VPt12Pd3 (space group P4/mmm) by DFT (PBEsol) => E_f -0.16 eV per atom
chalcopyrite CuInSe2 (space group I-42d), W substituting for In, 1 in 10 by AM05 (remark: doubtful: it includes the strain energy of another functional's geometry) => substitution energy 3.37 eV
MgB2F8 (space group C2/m, #12), neutral missing fluorine atom (site 1 of 3), 33-site supercell by RS-DDH => calculated occupied-unoccupied gap 6.926 eV, net spin magnetic moment per cell 1 Bohr magnetons, maximum local spin moment 0.146 Bohr magnetons
InAlAs2 (space group Amm2, #38), sulfur-on-arsenic substitution (next to 1 As), substitution level 1/18 by DFT (PBEsol) => substitution energy -0.24 eV